With r²SCAN with semicore states, we obtain for an O atom (bonded to 1 Ga and 3 Zn at 1.88 to 2.07 Å) in a-InGaZnO4 at a low density of 5.53 g/cm³ (defect-free, quenched sample 4) (remark: such values missed their lab check; a learned potential made the glass) an electric quadrupole coupling constant C_Q of the O-17 nucleus of -2.61 MHz.